crystal; space group; method; mean electron mass [m_e]
Lu2B2O4SeS; Cm; AK13; 1.19
Zn2SbBr; I-42d; r2SCAN; 0.13
Na3Ca3P2Sb; P-62m; PBEsol; 0.22
Mg2CdZnSe4; P-4m2; HSE06; 0.17